Computed values

rev-vdW-DF2 gives atomic P on the Si/Ti-terminated C54-TiSi2(131) surface (cell axes ordered a < b < c, 1.4 P/nm², global-minimum site) a frozen-host frequency of the lowest-lying of the three vibrational modes of the phosphorus atom of 139 cm-1, a frequency ν of the second stiffest of the three localized P modes with the host held fixed of 205 cm-1 and a ν_max(P) (highest of 3 modes, fixed host) of 296 cm-1.